When the complex formed by Lu incorporated on the Hf sublattice and C incorporated on the O sublattice in monoclinic hafnium oxide (charge 0, spin 1/2, on the O site with 3 Hf at a mean 2.08 Å, about C1 symmetry, nucleus: Hf with 7 O at 2.05 to 2.22 Å, 3.07 Å from the atom with the most spin) is calculated with DD-PBE0 on HSE06 geometries (remark: the isotropic part lacks core polarization), the isotropic hyperfine coupling constant of ¹⁷⁷Hf is 11.0 MHz and the dipolar ¹⁷⁷Hf hyperfine coupling constant T (A∥ = a_iso + 2T) is 0.86 MHz.
When the complex formed by La incorporated on the Hf sublattice and Al incorporated on the Zr sublattice in HZO (space group Pc) (polar orthorhombic phase, Hf and Zr in alternate (001) planes, charge -1, spin 1/2, about C1 symmetry, nucleus: Hf with 7 O at 2.05 to 2.20 Å, 3.27 Å from the atom with the most spin) is calculated with PBEsol on HSE06 geometries (remark: this charge is never the stable one; the isotropic part lacks core polarization), the isotropic hyperfine coupling constant of ¹⁷⁷Hf is -8.42 MHz and the dipolar ¹⁷⁷Hf hyperfine coupling constant T (A∥ = a_iso + 2T) is -0.30 MHz.
When the complex formed by Hf incorporated on the Al sublattice and C incorporated on the Al sublattice in alpha-alumina (charge +1, spin 1/2, about C3 symmetry, nucleus: Hf with 6 O at 1.99 to 2.08 Å, part of the defect, 3.09 Å from the atom with the most spin) is calculated with r²SCAN on HSE06 geometries (remark: this charge is never the stable one; the isotropic part lacks core polarization), the isotropic hyperfine coupling constant of ¹⁷⁷Hf is -7.02 MHz and the dipolar ¹⁷⁷Hf hyperfine coupling constant T (A∥ = a_iso + 2T) is 0.03 MHz.
When Hf on In's site next to Mg on In's site in bixbyite In2O3 (space group Ia-3) (charge +1, spin 1/2, on the In site with 6 O at a mean 2.18 Å and the In site with 6 O at a mean 2.19 Å, about C1 symmetry, nucleus: Hf with 6 O at 2.04 to 2.18 Å, part of the defect, 4.98 Å from the atom with the most spin) is calculated with DD-PBE0 on HSE06 geometries (remark: the isotropic part lacks core polarization), the isotropic hyperfine coupling constant of ¹⁷⁷Hf is 0.00 MHz and the dipolar ¹⁷⁷Hf hyperfine coupling constant T (A∥ = a_iso + 2T) is 0.07 MHz.
We ran hybrid DFT (HSE06) on Al on Zr's site next to Hf on Zr's site in monoclinic ZrO2 (space group P21/c) (charge 0, spin 1/2, about C1 symmetry, nucleus: Hf with 7 O at 2.04 to 2.27 Å, part of the defect, 5.68 Å from the atom with the most spin) (remark: a lower, rearranged state exists; the isotropic part lacks core polarization) and found that its isotropic hyperfine coupling constant of ¹⁷⁷Hf is -0.04 MHz and its dipolar ¹⁷⁷Hf hyperfine coupling constant T (A∥ = a_iso + 2T) is 0.01 MHz.
We ran r²SCAN on HSE06 geometries on Hf on Si's site next to interstitial Cu in alpha-quartz SiO2 (space group P3221) (charge 0, spin 1/2, about C1 symmetry, nucleus: Hf with 4 O at 1.93 to 1.98 Å and 1 Cu at 2.61 Å, part of the defect, 2.61 Å from the atom with the most spin) (remark: hardly checked against measurements for such a metal; this charge is never the stable one; the isotropic part lacks core polarization) and found that its isotropic hyperfine coupling constant of ¹⁷⁷Hf is 234 MHz and its dipolar ¹⁷⁷Hf hyperfine coupling constant T (A∥ = a_iso + 2T) is 9.52 MHz.
When Sb incorporated on the Hf sublattice in hafnium silicate (space group I41/amd) (charge 0, spin 1/2, about D2d symmetry, nucleus: Hf with 8 O at 2.11 to 2.27 Å, 3.63 Å from the atom with the most spin, mean of 4 alike) is calculated with hybrid DFT (HSE06) (remark: this charge is never the stable one; the isotropic part lacks core polarization), the isotropic hyperfine coupling constant of ¹⁷⁷Hf is -2.93 MHz and the dipolar ¹⁷⁷Hf hyperfine coupling constant T (A∥ = a_iso + 2T) is -0.11 MHz.